PET-MAD, on structures that it relaxed and DFT didn't run on Cd2In2Te5 (space group C2), (001) surface (remark: on (001), S next to Cd, H to Te) finished: ΔE‡(H2S* dissociation, MLIP//MLIP) = 0.60 eV, H2S dissociation TS energy from a machine-learning potential on structures it optimized = -0.17 eV, co-adsorption energy of neighbouring H2S fragments from a machine-learning interatomic potential at its own optimised geometries = -0.28 eV
PET-MAD, on structures that it relaxed and DFT didn't run on Cu3Au-type Pt3Sn(111) surface (remark: on (111), nearest to Pt) finished: ΔE‡(H2S* dissociation, MLIP//MLIP) = 0.08 eV, H2S dissociation TS energy from a machine-learning potential on structures it optimized = -0.67 eV, co-adsorption energy of neighbouring H2S fragments from a machine-learning interatomic potential at its own optimised geometries = -0.89 eV